Simulation summary

r2SCAN run on CoRu3Sn8 (No. 89) finished: DOS near EF (about ±0.4 eV) = 0.617 states/eV per atom
vdW-DF3-opt2 run on HfTi3N2 (No. 74) finished: DOS near EF (about ±0.4 eV) = 0.506 states/eV per atom
SCAN+rVV10 run on Hf4In (No. 71) finished: DOS near EF (about ±0.4 eV) = 0.908 states/eV per atom
r2SCAN run on CrRu2Sn (No. 166) finished: DOS near EF (about ±0.4 eV) = 0.339 states/eV per atom, maximum spin magnetic moment on a single atom = 2.633 μ_B
vdW-DF2 run on W2O3 (No. 167) finished: DOS near EF (about ±0.4 eV) = 0.114 states/eV per atom
LDA run on Ir6Zn3Al2Ga (No. 71), +1.2% shear strain between [001] and [010] finished: DOS near EF (about ±0.4 eV) = 0.317 states/eV per atom
rev-vdW-DF2 run on TaNb2W3 (P2/m) finished: DOS near EF (about ±0.4 eV) = 0.757 states/eV per atom
r2SCAN run on Fe2Al (No. 139) (remark: doubtful: it relaxed to a cell whose proportions differ from the given one's by over 8%) finished: DOS near EF (about ±0.4 eV) = 0.476 states/eV per atom, degree of spin polarisation around EF = -30.95 %, maximum spin magnetic moment on a single atom = 2.627 μ_B
HSE06 run on Rh2Ni2MgIn3 (Fmmm) finished: DOS near EF (about ±0.4 eV) = 0.364 states/eV per atom, largest normal-mode wavenumber at the simulation cell's Brillouin-zone center = 287.4 1/cm, mixing energy relative to RhNiMg2 and RhNiIn2 in the P4/mmm structure = -48.97 meV per atom
rev-vdW-DF2 run on Mg2Pt2Ga (C2/m) finished: DOS near EF (about ±0.4 eV) = 0.321 states/eV per atom
r2SCAN run on Co3MoN4 (Pmn21) finished: DOS near EF (about ±0.4 eV) = 0.564 states/eV per atom
LDA run on Ge3ScGaTe6 (No. 160) finished: DOS near EF (about ±0.4 eV) = 0.348 states/eV per atom
TM run on MgOsO4 (No. 30) finished: DOS near EF (about ±0.4 eV) = 0.568 states/eV per atom
PBEsol run on Nb4V2CN5 (No. 156) finished: DOS near EF (about ±0.4 eV) = 0.362 states/eV per atom, shear modulus (VRH average) = 190.3 GPa, Young's modulus (Voigt–Reuss–Hill average) = 479.0 GPa, elastic modulus C11 = 593.2 GPa, elastic modulus C12 = 203.2 GPa, elastic modulus C13 = 178.5 GPa
PBEsol run on MgWSe4 (No. 13) finished: DOS near EF (about ±0.4 eV) = 0.305 states/eV per atom, shear modulus (VRH average) = 18.16 GPa, Young's modulus (Voigt–Reuss–Hill average) = 49.23 GPa, isotropic Poisson ratio (VRH) = 0.355, polycrystalline longitudinal sound velocity = 3.588 km/s, shear sound speed (polycrystalline) = 1.700 km/s
PBEsol run on VW2NbSi8 (No. 123) finished: DOS near EF (about ±0.4 eV) = 0.273 states/eV per atom, shear modulus (VRH average) = 171.3 GPa, Young's modulus (Voigt–Reuss–Hill average) = 402.9 GPa, elastic modulus C11 = 339.8 GPa, elastic modulus C12 = 152.8 GPa, elastic modulus C13 = 100.4 GPa
r2SCAN+D3(BJ) run on SrCa3P2 (No. 166) finished: DOS near EF (about ±0.4 eV) = 0.461 states/eV per atom, largest normal-mode wavenumber at the simulation cell's Brillouin-zone center = 292.9 1/cm, mixing energy relative to Sr2P and Ca2P in the R-3m structure = 2.643 meV per atom
r2SCAN run on PbGe9Si2 (No. 156) finished: DOS near EF (about ±0.4 eV) = 0.119 states/eV per atom
HSE06 run on Pd9Mg2Zn (No. 164) finished: DOS near EF (about ±0.4 eV) = 0.633 states/eV per atom, largest normal-mode wavenumber at the simulation cell's Brillouin-zone center = 248.6 1/cm, mixing energy relative to Pd3Zn and Pd3Mg in the Pm-3m structure = 0.934 meV per atom
HSE06 run on BaCu2Al (C2/m) (remark: doubtful: the k-mesh, or the interpolation on it, may be too coarse) finished: DOS near EF (about ±0.4 eV) = 0.508 states/eV per atom
AM05 run on Nb4VCrC2N4 (Cm) finished: DOS near EF (about ±0.4 eV) = 0.385 states/eV per atom, mixing energy relative to Nb2VCN2 and Nb2CrCN2 in the Amm2 structure = -7.724 meV per atom
PBEsol run on Nb5Mo3C4 (No. 8) finished: DOS near EF (about ±0.4 eV) = 0.432 states/eV per atom, shear modulus (VRH average) = 137.2 GPa, Young's modulus (Voigt–Reuss–Hill average) = 347.8 GPa, largest normal-mode wavenumber at the simulation cell's Brillouin-zone center = 675.4 1/cm, mixing energy relative to Mo2C and Nb2C in the P-3m1 structure = -29.20 meV per atom, isotropic Poisson ratio (VRH) = 0.267
vdW-DF-cx run on TaNbPt2Pd8 (C2/m), +3% uniaxial strain along [100] finished: DOS near EF (about ±0.4 eV) = 0.633 states/eV per atom
r2SCAN+rVV10 run on ZrCu2Ni2Ga (No. 44) finished: DOS near EF (about ±0.4 eV) = 0.558 states/eV per atom
r2SCAN run on NiPdAu2In8 (I4/mmm) finished: DOS near EF (about ±0.4 eV) = 0.350 states/eV per atom
HSE06 run on fluorite-type CoSi2 (Fm-3m) (remark: doubtful) finished: DOS near EF (about ±0.4 eV) = 0.222 states/eV per atom
r2SCAN+D3(BJ) run on 1T-VTe2 (No. 164) finished: DOS near EF (about ±0.4 eV) = 0.704 states/eV per atom, degree of spin polarisation around EF = 71.44 %, maximum spin magnetic moment on a single atom = 1.617 μ_B
TM run on Ta2GeSi3 (No. 129) finished: DOS near EF (about ±0.4 eV) = 0.274 states/eV per atom
r2SCAN run on LaFeCo2 (No. 12) finished: DOS near EF (about ±0.4 eV) = 0.869 states/eV per atom, degree of spin polarisation around EF = -46.99 %, largest normal-mode wavenumber at the simulation cell's Brillouin-zone center = 295.5 1/cm, maximum spin magnetic moment on a single atom = 2.666 μ_B
PBEsol run on IrPtAl2 (Cmme) finished: DOS near EF (about ±0.4 eV) = 0.419 states/eV per atom, shear modulus (VRH average) = 84.43 GPa, Young's modulus (Voigt–Reuss–Hill average) = 223.7 GPa, largest normal-mode wavenumber at the simulation cell's Brillouin-zone center = 419.9 1/cm, isotropic Poisson ratio (VRH) = 0.325, polycrystalline longitudinal sound velocity = 5.013 km/s
r2SCAN run on SrPt4O8 (No. 166), on the lattice of SrNi4O8 finished: DOS near EF (about ±0.4 eV) = 0.553 states/eV per atom
LDA run on Sc3Te2S2 (No. 12) finished: DOS near EF (about ±0.4 eV) = 0.329 states/eV per atom